Computed values

According to r²SCAN+rVV10, a surface C atom (bonded to 3 H, and to Cl of the adsorbate; 0.4 Å above the adsorbate-free surface's top heavy atom) beside reacted SiCl4 (split into Cl3Si (on O) and CH3Cl (with CH3 from the slab, with no bond to the surface)) on α-cristobalite SiO2(101) with 4.9 OCH3 per nm² (coverage 0.61 per nm²) (remark: other products may be lower) has a length of the C–H bond of 1.09 Å and a surface–adsorbate C–Cl bond length of 1.79 Å.

According to r²SCAN+rVV10, a C atom (in C5H5Mg; bonded to H, 2 C and Mg; one of 5 alike) of the adsorbed product of the step O-H* + MgCp2 → O-Mg(C5H5)* + CpH on hydroxylated (-111) facet of m-HfO2 bearing 2.3 terminal and 2.3 bridging OH groups plus 2.3 adsorbed H2O per nm² (adsorbed at an areal density of 0.76/nm²) (remark: the product may have lower forms) has a length of the C–H bond of 1.08 Å, a shortest C-C bond distance of 1.41 Å, a longest C–C bond length of 1.42 Å, a length of the C–Mg bond of 2.40 Å and a vertical distance above the highest heavy atom of the adsorbate-free surface of 2.6 Å.